Calculated properties

We ran r2SCAN on Cs2K2ZnIn2As4 in Pccm and found that its atomic volume is 33.0 Å³/atom.

When GeHf4Sc2Se12 in C2/m is calculated with r2SCAN, the atomic volume is 25.9 Å³/atom.

When In2PbTe4 in R-3m is calculated with HSE06+D3, the atomic volume is 35.2 Å³/atom.

We ran r2SCAN on In21Li17O40 in Cm and found that its atomic volume is 11.3 Å³/atom.